DFT results

## pristine Al(111) slab, band of the C-C stretch of CH bonded to two C (mixed with the bend of CH bonded to Al and two C; bend of CH bonded to two C and Ru; the 4th highest in wavenumber of 4 such; one mode per cell) at the reacting site after the step RuCp2 → Ru(C5H5)* + C5H5*, 1.1 nm² cell
r2SCAN+rVV10 results
remark: not checked against measurements; the product may have lower forms
per-cell infrared absorption intensity for light polarized normal to the surface: 0.0 km/mol